DFT results

compound, space group, system, method, remark, result
CuGaCl2I2, P1, "neutral Ga vacancy, 36-atom cell, from the pure elements", r2SCAN+rVV10, doubtful: it includes the strain energy of another functional's geometry, formation energy E_f 3.87 eV
AuAg4, R-3m, "(10-11) surface, 4.9 Å film", HSE06 hybrid DFT, -, calculated electronic band gap 0.00 eV
ordered Mg0.25Cd0.5Hg0.25Se, I-42m, -, DFT (PBEsol), -, directional harmonic mean hole mass ⟨1/mh*⟩⁻¹ 0.179 mₑ; arithmetic mean of the Voigt and Reuss shear moduli 14.85 GPa; E_Hill 40.58 GPa; elastic stiffness c11 61.33 GPa; elastic stiffness c12 44.85 GPa; elastic stiffness c13 45.19 GPa
CoNiCu2(11-20) surface, P-6m2, 3.7 Å thick, HSE06 hybrid DFT, "doubtful: the cells may be in different spin or electronic states, so their differences needn't come from the stated change", largest on-site spin moment 2.176 μ_B
AuInSb(110) surface, F-43m, 11.8 Å thick, r2SCAN-L, doubtful: it includes the strain energy of another functional's geometry, surface formation energy 0.32 J/m2
ordered Ba2As0.5P0.5(101) surface, P4/mmm, 13.2 Å thick, r2SCAN meta-GGA, -, DOS within ~0.2 eV of EF 0.694 states/eV per atom
ordered In0.5Ga0.5P(010) surface, Cm, 4.0 Å thick, r2SCAN meta-GGA, -, surface formation energy 0.61 J/m2
CdZn2S3(100) surface, Imm2, 5.8 Å thick, r2SCAN meta-GGA, -, electron affinity 3.59 eV
ordered Ge0.5Si0.5O2(001) surface, P21/c, 4.7 Å thick, r2SCAN meta-GGA, -, electron affinity 3.51 eV
In5N2As2Sb, Cm, "(010) surface, 4.0 Å film", HSE06 hybrid DFT, -, calculated Eg^dir 2.175 eV
ZrPt7Si2(100) surface, I4/mmm, 7.9 Å thick, r2SCAN meta-GGA, -, DOS within ~0.2 eV of EF 0.408 states/eV per atom
Y2Rh2Zn(100) surface, Immm, 10.2 Å thick, HISS, doubtful, DOS within ~0.2 eV of EF 0.405 states/eV per atom
ilmenite-type ZnSiO3, -, -, DFT (PBEsol), -, arithmetic mean of the Voigt and Reuss shear moduli 68.60 GPa; E_Hill 185.3 GPa; elastic stiffness c11 432.8 GPa; elastic stiffness c12 164.6 GPa; elastic stiffness c13 99.41 GPa; elastic stiffness c33 310.5 GPa
Hf3Ge2, P4/mbm, -, SevenNet-l3i5 (machine-learned potential), -, formation energy from the elements -0.70 eV per atom
Na2CdSnS4, I-4, "Ca(Na) defect (site 2 of 2), substituted fraction x = 1/8", DFT (PBEsol), -, substitutional energy -0.70 eV
Ag3Zn2F8, C2/m, "(110) surface, 11.1 Å film", DFT (PBEsol), -, average distance from each atom to its closest neighbor 2.031 Å; z_max − z_min of the slab's atomic positions 10.49 Å; minimum interatomic distance 1.892 Å